First-principles data

At the HSE06 level, vanadium (V, which isn't a vacancy) on In's site in InAl3P4 (P-43m) (an ordered alloy) (remark: this method missed its lab check on levels) shows a no-phonon line energy for hole trapping by the defect in charge state -1 of 1.90 eV, a d$_{FC}$ (hole capture, initial charge state -1) of 0.20 eV, a mean energy of the phonons coupled to hole capture by a centre of charge -1 of 42 meV, a lower-bound estimate of the Huang–Rhys parameter S for hole trapping in charge state -1 of 4.7, a classical hole capture barrier (q = -1) of 3.62 eV and a vertical emission energy for radiative hole capture by the -1 state of 1.70 eV.
According to r²SCAN+rVV10 with HSE06 band edges, Ta on Zn's site in MgZnSe2 (P-4m2) (an ordered alloy) has a zero-phonon transition energy for electron capture by the q = +2 defect of 1.70 eV, an E$_{rel}$ (e⁻ capture at q = +2) of 0.37 eV, a ⟨ħω⟩ (e⁻ capture, initial q = +2) of 30 meV, a Huang–Rhys factor S (lower bound, electron capture, q = +2) of 12.6, a classical barrier for nonradiative electron capture in the +2 charge state of 1.19 eV and a PL FWHM (300 K, electron capture, initial charge +2) of 0.34 eV.
According to r²SCAN with HSE06 band edges, tungsten at an interstitial site in B-diniobium pentoxide (remark: a lower state may be missing; an unsure finite-size correction; the guest may have taken a host atom's site) has a no-phonon line energy for hole trapping by the defect in charge state +4 of 2.60 eV, a d$_{FC}$ (hole capture, initial charge state +4) of 0.99 eV, a mean energy of the phonons coupled to hole capture by a centre of charge +4 of 63 meV, a lower-bound estimate of the Huang–Rhys parameter S for hole trapping in charge state +4 of 15.8, a classical hole capture barrier (q = +4) of 0.66 eV and an emission FWHM at 300 K for hole capture in charge state +4 of 0.64 eV.
According to HSE06, a tantalum substitutional in Ge (germanium) (remark: an unsure finite-size correction; this method missed its lab check on levels) has a zero-phonon transition energy for electron capture by the q = 0 defect of 0.41 eV.
At the HSE06 level, interstitial C in Mg3CdTe4 (P-43m) (an ordered alloy) (remark: a lower state may be missing; this method missed its lab check on levels) shows a zero-phonon transition energy for electron capture by the q = +1 defect of 1.82 eV and an E$_{rel}$ (e⁻ capture at q = +1) of 1.78 eV.
At the HSE06 level, interstitial Pd in zinc-blende CdTe (F-43m) (remark: a lower state may be missing; this method missed its lab check on levels) shows a zero-phonon transition energy for electron capture by the q = +1 defect of 1.34 eV, an E$_{rel}$ (e⁻ capture at q = +1) of 0.20 eV, a ⟨ħω⟩ (e⁻ capture, initial q = +1) of 15 meV, a Huang–Rhys factor S (lower bound, electron capture, q = +1) of 13.1, a classical barrier for nonradiative electron capture in the +1 charge state of 1.66 eV and a peak photon energy emitted if electron capture by the +1 charge state is radiative of 1.14 eV.
At the DD-RSH-CAM level, a bromine substitutional on oxygen in Y$_{3}$Al$_{5}$O$_{12}$ garnet (remark: a lower state may be missing; this method missed its lab check on levels) shows a zero-phonon transition energy for electron capture by the q = +2 defect of 5.73 eV, an E$_{rel}$ (e⁻ capture at q = +2) of 1.47 eV, a ⟨ħω⟩ (e⁻ capture, initial q = +2) of 67 meV, a classical barrier for nonradiative electron capture in the +2 charge state of 3.09 eV, a peak photon energy emitted if electron capture by the +2 charge state is radiative of 4.26 eV and a PL FWHM (300 K, electron capture, initial charge +2) of 0.80 eV.
At the HSE06 level, interstitial Pd in MgZn3Se4 (P-43m) (an ordered alloy) (remark: a lower state may be missing; this method missed its lab check on levels) shows a zero-phonon transition energy for electron capture by the q = +1 defect of 1.84 eV, an E$_{rel}$ (e⁻ capture at q = +1) of 0.71 eV, a peak photon energy emitted if electron capture by the +1 charge state is radiative of 1.13 eV and a PL FWHM (300 K, electron capture, initial charge +1) of 0.46 eV.
According to HSE06, W on Ge's site in rutile GeO2 (P42/mnm) has a zero-phonon transition energy for electron capture by the q = +2 defect of 2.22 eV, an E$_{rel}$ (e⁻ capture at q = +2) of 0.87 eV, a ⟨ħω⟩ (e⁻ capture, initial q = +2) of 87 meV, a Huang–Rhys factor S (lower bound, electron capture, q = +2) of 9.9, a classical barrier for nonradiative electron capture in the +2 charge state of 0.52 eV and a peak photon energy emitted if electron capture by the +2 charge state is radiative of 1.35 eV.
At the r²SCAN with HSE06 band edges level, a carbon substitutional on aluminum in ordered Ga$_{0.875}$Al$_{0.125}$As (F$\bar{4}$3m, No. 216) (alloy with an ordered atomic arrangement) (remark: a charge may not be stable; this method missed its lab check on levels) shows a no-phonon line energy for hole trapping by the defect in charge state 0 of 1.00 eV, a d$_{FC}$ (hole capture, initial charge state 0) of 0.10 eV, a mean energy of the phonons coupled to hole capture by a centre of charge 0 of 26 meV, a lower-bound estimate of the Huang–Rhys parameter S for hole trapping in charge state 0 of 3.8, a classical hole capture barrier (q = 0) of 2.11 eV and an emission FWHM at 300 K for hole capture in charge state 0 of 0.17 eV.
According to r²SCAN with HSE06 band edges + a polaron self-interaction correction, a zinc substitutional on silicon in Si$_{2}$CN$_{4}$ (silicon carbodiimide nitride) (Aea2, No. 41) has a zero-phonon transition energy for electron capture by the q = -1 defect of 3.36 eV, an E$_{rel}$ (e⁻ capture at q = -1) of 0.70 eV, a ⟨ħω⟩ (e⁻ capture, initial q = -1) of 98 meV, a Huang–Rhys factor S (lower bound, electron capture, q = -1) of 7.1, a classical barrier for nonradiative electron capture in the -1 charge state of 2.53 eV and a PL FWHM (300 K, electron capture, initial charge -1) of 0.63 eV.
At the r²SCAN with HSE06 band edges level, iron at an interstitial site in wurtzite beryllium monoxide (remark: a lower state may be missing; the guest may have taken a host atom's site) shows a zero-phonon transition energy for electron capture by the q = +2 defect of 5.27 eV, an E$_{rel}$ (e⁻ capture at q = +2) of 1.08 eV, a ⟨ħω⟩ (e⁻ capture, initial q = +2) of 112 meV, a Huang–Rhys factor S (lower bound, electron capture, q = +2) of 9.7, a classical barrier for nonradiative electron capture in the +2 charge state of 4.04 eV and a PL FWHM (300 K, electron capture, initial charge +2) of 0.83 eV.
According to DD-RSH-CAM, a rhenium substitutional on magnesium in ordered Mg$_{0.5}$Zn$_{0.5}$O (Pmc2$_{1}$, No. 26) (alloy with an ordered atomic arrangement) has a no-phonon line energy for hole trapping by the defect in charge state +2 of 3.25 eV, a d$_{FC}$ (hole capture, initial charge state +2) of 1.14 eV, a mean energy of the phonons coupled to hole capture by a centre of charge +2 of 70 meV, a lower-bound estimate of the Huang–Rhys parameter S for hole trapping in charge state +2 of 16.3, a classical hole capture barrier (q = +2) of 0.97 eV and a vertical emission energy for radiative hole capture by the +2 state of 2.11 eV.
At the DD-RSH-CAM level, a rhodium substitutional on aluminum in ordered AlSb$_{0.125}$As$_{0.875}$ (F$\bar{4}$3m, No. 216) (ordered alloy, 16e site, 3 As + 1 Sb neighbours at a mean 2.49 Å) shows a no-phonon line energy for hole trapping by the defect in charge state -1 of 1.13 eV, a d$_{FC}$ (hole capture, initial charge state -1) of 0.18 eV, a mean energy of the phonons coupled to hole capture by a centre of charge -1 of 33 meV, a lower-bound estimate of the Huang–Rhys parameter S for hole trapping in charge state -1 of 5.6, a classical hole capture barrier (q = -1) of 1.23 eV and a vertical emission energy for radiative hole capture by the -1 state of 0.95 eV.
At the HSE06 level, Fe on Pb's site in Pb2ZrTiO6 (R3m) (on the 3a site with 9 O neighbours at a mean 2.77 Å) (remark: a lower state may be missing; this method missed its lab check on levels) shows a zero-phonon transition energy for electron capture by the q = +1 defect of 2.22 eV, an E$_{rel}$ (e⁻ capture at q = +1) of 1.52 eV, a ⟨ħω⟩ (e⁻ capture, initial q = +1) of 73 meV, a Huang–Rhys factor S (lower bound, electron capture, q = +1) of 20.8 and a classical barrier for nonradiative electron capture in the +1 charge state of 0.08 eV.
According to r²SCAN with HSE06 band edges, a calcium substitutional on tantalum in LiNbO3-type lithium metatantalate has a zero-phonon transition energy for electron capture by the q = +1 defect of 3.72 eV.